[PBE+U] K2Mn2Sb2O7 (P-3m1): net magnetic moment μ = 0.61 μB/atom
[PBE+U] Tl2V3BiO8 (C2/m, no. 12): net magnetic moment μ = 0.00 μB/atom
[r²SCAN] NaMnBi (P4/nmm, no. 129), (110) plane strained biaxially by -1.5%: net magnetic moment μ = 0.00 μB/atom
[LDA] MnCrGa2 (Fm-3m): net magnetic moment μ = 1.04 μB/atom
[GGA-PBE] Sr3CdFe2O6 (C2/m, no. 12), (100) plane strained biaxially by -1.6%: net magnetic moment μ = 0.51 μB/atom
[GGA-PBEsol] NiAs-type CrTe (P63/mmc, no. 194), biaxially strained by +2% in the (0001) plane, cell otherwise fixed (remark: not the ground state): net magnetic moment μ = 0.00 μB/atom [measured: unstrained CrTe (P63/mmc): saturation moment per atom = 1.25 μB (0 K)]
[HSE] MoCr3O8 (Cmmm, no. 65), external pressure of 6 GPa: net magnetic moment μ = 0.67 μB/atom
[GGA-PBEsol] MnZn3 (P63/mmc, no. 194), +2% [1-100] uniaxial strain, lateral dimensions fixed: net magnetic moment μ = 0.75 μB/atom
[r²SCAN] barium monoferrite (BaFe2S4) (I4/m), +1.6% biaxial strain in the (001) plane: net magnetic moment μ = 0.00 μB/atom
[LDA] MnRuPtPd (Pmmm, no. 47), keeping the MnFePtPd lattice: net magnetic moment μ = 0.67 μB/atom
[PW91] Mn2CoNiSb2 (R3m, no. 160), external pressure of 3 GPa: net magnetic moment μ = 1.17 μB/atom
[LDA] CrMnTe2 (Pnnm, no. 58), (001) plane strained biaxially by +1.5%: net magnetic moment μ = 0.00 μB/atom
[GGA-PBE] CaCrP (I41md, no. 109): net magnetic moment μ = 0.00 μB/atom
[GGA-PBEsol] BiFeTa2O8 (Cm), +2% uniaxial strain along [010]: net magnetic moment μ = 0.42 μB/atom
[PBE+D3(BJ)] Mo3ReS5Se3 (P3m1, no. 156), (0001) plane strained biaxially by +1.6%: net magnetic moment μ = 0.04 μB/atom
[LDA] CoNiIn (P3m1, no. 156), (0001) plane strained biaxially by +2%: net magnetic moment μ = 0.36 μB/atom